Formula	Symmetry	System	Functional	Remark	Result
monoclinic HfO2	P21/c	Nb on Hf's site next to Si on Hf's site, charge -1, spin 1, about C1 symmetry, nucleus: Hf with 7 O at 2.04 to 2.26 Å, 3.57 Å from the atom with the most spin	HSE06 hybrid DFT	-	Voronoi spin population of the atom 0.004 electrons; d-orbital spin population in the atom's PAW sphere 0.003 electrons
3C-silicon carbide	F4̄3m, No. 216	P-B pair (PSi–BC), 3C polytype, charge +1, spin 1/2, about Cs symmetry, nucleus: Si with 3 C at 1.87 to 1.90 Å and 1 B at 2.01 Å, 2.01 Å from the atom with the most spin, mean of 2 alike	PBEsol on HSE06 geometries	probably depends on the cell's size	Voronoi spin population of the atom 0.048 electrons